Sr2Ca2NiCo3 [Pm], 2 + 2 superlattice by DFT (PBEsol) → mean bond length at the Ca site for 7-fold coordination 3.092 Å, mean bond length at the Sr site for 7-fold coordination 3.122 Å
Ca2AgMg [P21/m] by DFT (r2SCAN) → mean bond length at the Ca site for 7-fold coordination 3.384 Å